DFT results

Crystal & Case & Functional & Remark & Stable charge state across the a-InGaZnO$_4$ band gap [e] \\
\hline
regular Si atom (as a self-trapping site) near the interface of amorphous SiO2 on amorphous InGaZnO4 & within a-SiO$_2$, 0.4 Å beyond interface 2, first shell of 4 O & HSE06 & one site in one model; shallow levels aren't counted & 0.00 \\
extra C atom at an interstitial site near the amorphous Al$_2$O$_3$/amorphous InGaZnO$_4$ interface & 0.8 Å into the amorphous InGaZnO4 from interface 1, bonded to 1 Ga + 1 O at charge +2 & HISS & one site in one model; shallow levels aren't counted & 2 \\